Simulation summary

compound  space group  case  theory  remark  surface energy [J/m²]
NaCu₃Sb₂(011̄1) slab  P3̄m1  -  r²SCAN  -  0.56
CaFe2O4-type NaTi₂O₄(201) slab  -  -  r²SCAN  -  1.08
Sc₂Pd₃Ag₃(0001) slab  P6₃/mmc  -  r²SCAN  -  1.23
CaAgBi2  P4/nmm  (101) surface  r2SCAN+rVV10  perhaps lowered by a distortion  0.67
BaMg2F6  Pnma  (111) surface  r²SCAN  -  0.71
MgTaRh₂(103) slab  P4/mmm  -  r²SCAN  -  1.71
Cd₂SeS(103) slab  I4̄2d  -  r²SCAN  -  0.58
Al₂SbAs(211) slab  I4̄2d  -  r2SCAN+rVV10  -  0.94
BiInTe(011̄3) slab  P3̄m1  -  r2SCAN+rVV10  -  0.51
BaSrLaBiO₆(11̄2) slab  P1̄  -  r2SCAN+rVV10  -  1.04
ZrVW(013) slab  Imma  -  r²SCAN  -  2.49
Lu₅Te₇(101) slab  C2/m  -  r²SCAN  -  0.45